Simulation summary

compound; case; functional; remark; standard Gibbs energy change at 25 °C [kJ/mol]
the aqueous conversion of [Ni(NH3)3(OH)(H2O)2]⁺ (octahedral, triplet) to [Ni(NH3)3(OH)]⁺ (square planar, singlet); balanced by liquid water; PBE0-D3(BJ)/SMD//B3LYP-D4 with no outer waters; not checked against measurements; 22.8
aqueous conversion of [CeCl(OH)(H2O)6]⁺ (dodecahedral, doublet) to [CeCl(OH)(H2O)5]⁺ (pentagonal bipyramidal, doublet); balanced by liquid water; LC-ωPBE-D3(BJ)/SMD//B3LYP-D4 with no outer waters; not checked against measurements; -1.7
aqueous conversion of [SnF(OH)(H2O)2] (seesaw, singlet) to [SnF(OH)(H2O)] (trigonal pyramidal, singlet); balanced by liquid water; ωB97M-V/SMD//B3LYP-D4 with no outer waters; not checked against measurements; -7.0
the aqueous conversion of [TiO(HPO4)(H2O)4] (distorted octahedral, singlet, ligand bound by 1 phosphoryl O, protonated at phosphoryl O) to [Ti(HPO4)(OH)2(H2O)2] (octahedral, singlet, ligand bound by 2 phosphoryl O, protonated at phosphoryl O); "balanced by liquid water; ligand, in any protonation state: phosphate"; PBE0-D3(BJ)/SMD//B3LYP-D4 with no outer waters; not checked against measurements; -11.1
aqueous conversion of [Sr(NH3)(H2O)8]²⁺ (tricapped trigonal prismatic, singlet) to [Sr(NH3)(H2O)7]²⁺ (dodecahedral, singlet); balanced by liquid water; ωB97M-V/SMD//B3LYP-D4 with 12 explicit outer waters and a learned potential's vibrations; "not checked against measurements; unsure by about 10 kJ/mol"; 6.0
the aqueous conversion of [Hf(HPO4)(OH)3(H2O)2]⁻ (distorted octahedral, singlet, ligand bound by 1 phosphoryl O, protonated at phosphoryl O) to [Hf(HPO4)(OH)3(H2O)]⁻ (octahedral, singlet, ligand bound by 2 phosphoryl O, protonated at phosphoryl O); "balanced by liquid water; ligand, in any protonation state: phosphate"; PBE0-D3(BJ)/SMD//B3LYP-D4 with no outer waters; not checked against measurements; 5.4
aqueous conversion of [TiO(H3SiO4)(OH)2]⁻ (tetrahedral, singlet, ligand bound by 1 O, protonated at O ×3) to [Ti(H3SiO4)(OH)4(H2O)]⁻ (octahedral, singlet, ligand bound by 1 O, protonated at O ×3); "balanced by liquid water; ligand, in any protonation state: silicate"; PBE0-D3(BJ)/SMD//B3LYP-D4 with no outer waters; not checked against measurements; 34.0
aqueous conversion of [ZrCl(OH)(H2O)6]²⁺ (dodecahedral, singlet) to [ZrCl(OH)(H2O)4]²⁺ (octahedral, singlet); balanced by liquid water; ωB97M-V/SMD//B3LYP-D4 with no outer waters; not checked against measurements; 8.4
the aqueous conversion of [Hg(C3H4N2)(H2O)5]²⁺ (distorted octahedral, singlet, ligand bound by 1 ring N, protonated at ring N) to [Hg(C3H4N2)(H2O)3]²⁺ (seesaw, singlet, ligand bound by 1 ring N, protonated at ring N); "balanced by liquid water; ligand, in any protonation state: pyrazole"; PBE0-D3(BJ)/SMD//B3LYP-D4 with no outer waters; not checked against measurements; -2.9
aqueous conversion of [In(C6H5O2)(H2O)5]²⁺ (octahedral, singlet, ligand bound by 1 phenolic O, protonated at phenolic O) to [In(C6H5O2)(H2O)4]²⁺ (octahedral, singlet, ligand bound by 1 phenolic O and 1 phenolic OH, protonated at coordinated phenolic O); "balanced by liquid water; ligand, in any protonation state: catecholate"; LC-ωPBE-D3(BJ)/SMD//B3LYP-D4 with no outer waters; not checked against measurements; -9.8
aqueous conversion of [Sr(C6H5O7)(H2O)5]⁻ (dodecahedral, singlet, ligand bound by 1 alcohol OH and 2 carboxyl O, protonated at coordinated alcohol O) to [Sr(C6H5O7)(H2O)5]⁻ (dodecahedral, singlet, ligand bound by 3 carboxyl O, protonated at alcohol O); ligand, in any protonation state: citrate; r2SCAN-D4/SMD//B3LYP-D4 with no outer waters; not checked against measurements; 8.4
aqueous conversion of [Ta(O2)2(OH)2(H2O)]⁻ (distorted pentagonal bipyramidal, singlet, ligand bound by 4 O) to [Ta(O2)2(OH)2(H2O)2]⁻ (dodecahedral, singlet, ligand bound by 4 O); "balanced by liquid water; ligand, in any protonation state: peroxide"; ωB97M-V/SMD//B3LYP-D4 with no outer waters; not checked against measurements; 23.4
aqueous conversion of [Ca(C5H7O2)(H2O)5]⁺ (pentagonal bipyramidal, singlet, ligand bound by 2 carbonyl O) to [Ca(C5H7O2)(H2O)4]⁺ (octahedral, singlet, ligand bound by 2 carbonyl O); "balanced by liquid water; ligand, in any protonation state: acetylacetonate"; ωB97M-V/SMD//B3LYP-D4 with no outer waters; not checked against measurements; 8.3
the aqueous conversion of [Al(C2H3O2)2(H2O)4]⁺ (octahedral, singlet, ligand bound by 2 carboxyl O) to [Al(C2H3O2)2(H2O)3]⁺ (octahedral, singlet, ligand bound by 3 carboxyl O); "balanced by liquid water; ligand, in any protonation state: acetate"; ωB97M-V/SMD//B3LYP-D4 with no outer waters; not checked against measurements; 6.0
aqueous conversion of [MoOF2(OH)2]⁻ (distorted trigonal bipyramidal, doublet) to [MoOF2(OH)2(H2O)]⁻ (octahedral, doublet); balanced by liquid water; LC-ωPBE-D3(BJ)/SMD//B3LYP-D4 with no outer waters; not checked against measurements; 12.3
aqueous conversion of [In(C2H7NO)(OH)(H2O)3]²⁺ (distorted octahedral, singlet, ligand bound by 1 alcohol OH and 1 amine N, protonated at coordinated alcohol O) to [In(C2H7NO)(OH)(H2O)4]²⁺ (octahedral, singlet, ligand bound by 1 amine N, protonated at alcohol O); "balanced by liquid water; ligand, in any protonation state: ethanolamine"; PBE0-D3(BJ)/SMD//B3LYP-D4 with no outer waters; not checked against measurements; 11.9